Q: What does HISS give for a sheet of MoNCl3 (P-1) (1 layer)?
A: The computed smallest direct gap is 3.346 eV.

Q: What does HISS give for the (001) surface of LaPtGe2 (Cmcm) (4.4 Å film)?
A: The average DOS within approximately ±0.2 eV of the Fermi level is 0.587 states/eV per atom.

Task: estimate the r²SCAN result for the (010) surface of monoclinic Ti4TaRu (C2/m, no. 12) (8.9 Å thick film).
Answer: average nearest-neighbor distance 2.571 Å, z_max − z_min of the slab's atomic positions 6.831 Å and shortest nearest-neighbor distance 2.517 Å

Q: What does PBEsol give for a slab model of the (110) surface of LaCu2 (roughly 13 Å in thickness, outermost Cu sites occupied by Ge)?
A: The average nearest-neighbor distance is 2.607 Å, the thickness excluding van der Waals radii is 11.29 Å and the shortest interatomic distance between a substituted site and the remainder of the film is 2.385 Å.

Q: What does HSE12s+SOC give for the (110) surface of full-Heusler TiNi2Sn (4.3 Å thick film)?
A: The computed bandgap energy is 0.0 eV.
Experimentally, bulk TiNi2Sn (Heusler, Fm-3m) has a band gap of 0 eV (a metal, no gap).

Q: What does N12 give for a neutral Au-on-In antisite in PdAu3Cu2In3 (P-62m) (27-atom cell)?
A: The average DOS within approximately ±0.4 eV of the Fermi level is 0.339 states/eV per atom.

Q: What does r2SCAN+rVV10 give for Li substituting for Ru in Ru2Al3 (I4/mmm) (25% Li)?
A: The average DOS within approximately ±0.4 eV of the Fermi level is 0.326 states/eV per atom.

Q: What does OFR2 give for the V(Au)⁰ defect in orthorhombic ZrAuInSn (Pmmm, no. 47) (32-atom supercell, referenced to the pure elements) (remark: doubtful: it includes the strain energy of another functional's geometry)?
A: The E_form is 0.9 eV.

Q: What does MS1 give for the Ba(Ti) defect in antiferrodistortive SrTiO3 (1 in every 8 substituted) (remark: doubtful: it includes the strain energy of another functional's geometry)?
A: The ΔE_sub is 10.1 eV.

Q: What does LDA give for the Hg(i)⁰ defect in orthorhombic HgSe (Pnma, no. 62) (32-atom supercell, Hg-rich conditions) (remark: doubtful: it includes the strain energy of another functional's geometry)?
A: The E_form is 0.8 eV.

Q: What does LDA give for monoclinic W4Te5S3 (Cm, no. 8)?
A: The hole effective mass (harmonic mean over directions) is 1.787 mₑ.

Q: What does MS1 give for orthorhombic SrSnSeTe (Pmm2, no. 25)?
A: The computed max. energy gap near E_F is 0.426 eV and the computed gap between the highest occupied and lowest unoccupied levels is 0.426 eV.

Task: estimate the r²SCAN result for the (11-20) surface of trigonal Ni2Au3CuSn6 (P-31m, no. 162) (3.6 Å thick film).
Answer: work function Φ 4.6 eV

Q: What does HSE06 give for the (11-20) surface of hexagonal ZrAuCu (P-6m2, no. 187) (11.2 Å thick film) (remark: doubtful: it includes the strain energy of another functional's geometry)?
A: The surface formation energy is 1.9 J/m2.

Q: What does PBEsol give for the Po(Mg)⁰ defect in tetragonal MgIn2Po4 (I-4, no. 82) (35-atom supercell, referenced to the pure elements) (remark: doubtful)?
A: The E_form is 2.6 eV.

Q: What does r2SCAN+D3(BJ) give for monoclinic HfZr2Pt2Se10 (C2/m, no. 12)?
A: The formation energy from the elements is -1.1 eV per atom.

Q: What does r²SCAN give for hexagonal Hf5Si3 (P63/mcm, no. 193)?
A: The average DOS within approximately ±0.4 eV of the Fermi level is 0.439 states/eV per atom.

Q: What does PBEsol give for Bi substituting for Sn (site 3 of 3) in Sn5Se7 (C2/m) (20% Bi)?
A: The average DOS within approximately ±0.4 eV of the Fermi level is 0.340 states/eV per atom.

Task: estimate the HSE06 result for In substituting for Cd (next to 1 Se and 3 Te) in CdHgSeTe (P2) (1 in 6).
Answer: computed max. energy gap near E_F 0.230 eV and computed gap between the highest occupied and lowest unoccupied levels 0.000 eV

Task: estimate the HSE06 result for orthorhombic CdTiN2 (Pna21, no. 33).
Answer: computed bandgap energy 3.1 eV

Q: What does PBEsol give for the Zn(Pt) defect (site 5 of 7) in monoclinic Pt7Ag5 (Cm, no. 8) (1 in every 21 substituted)?
A: The average DOS within approximately ±0.4 eV of the Fermi level is 0.788 states/eV per atom.

Q: What does optB88-vdW give for the In(Ga)⁰ defect in monoclinic In3GaN2As2 (Cm, no. 8) (48-atom supercell, referenced to the pure elements) (remark: doubtful: it includes the strain energy of another functional's geometry)?
A: The E_form is 0.9 eV.

Q: What does r²SCAN give for the (100) surface of tetragonal LaRhNiGa2 (P4/nmm, no. 129) (8.5 Å thick film)?
A: The average nearest-neighbor distance is 2.532 Å, the z_max − z_min of the slab's atomic positions is 6.767 Å and the shortest nearest-neighbor distance is 2.364 Å.

Task: estimate the LDA (VWN) result for the (110) surface of tetragonal MoPt4 (I4/mmm, no. 139) (7.7 Å thick film).
Answer: computed bandgap energy 0.0 eV

Q: What does SevenNet-0 (machine-learned potential) give for CsRbTe (P4/nmm)?
A: The B_0 is 10 GPa.

Q: What does HISS give for the (010) surface of orthorhombic FrHPo (Amm2, no. 38) (6.2 Å thick film)?
A: The surface formation energy is 0.2 J/m2.

Q: What does PBEsol give for the Sr(Y) defect (18-fold site) in orthorhombic Y2Pd5Cu5 (Pmmm, no. 47) (1 in every 4 substituted)?
A: The average DOS within approximately ±0.4 eV of the Fermi level is 0.328 states/eV per atom.

Q: What does PBEsol give for the Sb(In) defect in h-YInO3 (1 in every 6 substituted)?
A: The ΔE_sub is 1.6 eV.

Task: estimate the vdW-DF2 result for the (0001) surface of rhombohedral TaMo6 (R-3m, no. 166) (12.7 Å thick film).
Answer: average DOS within approximately ±0.2 eV of the Fermi level 0.957 states/eV per atom

Q: What does PBEsol+SOC give for Nb2O5 (C2/m) (remark: doubtful: a label or description may not fit the structure that was computed)?
A: The hole effective mass (harmonic mean over directions) is 1.177 mₑ.

Q: What does PET-OMat-S (machine-learned potential) give for the V(Se)⁰ defect (5-fold site) in rhombohedral Sr3La3ScSe8 (R-3m, no. 166) (30-atom supercell, referenced to the pure elements)?
A: The E_form is 4.5 eV.

Task: estimate the PBEsol result for a neutral Fe vacancy in Fe2Co5Si (Pbam) (32-atom cell).
Answer: average DOS within approximately ±0.4 eV of the Fermi level 1.014 states/eV per atom, spin polarization near E_F -19.48 %, total spin magnetic moment of the cell 39.62 μ_B and max. atomic spin moment m_s 2.568 μ_B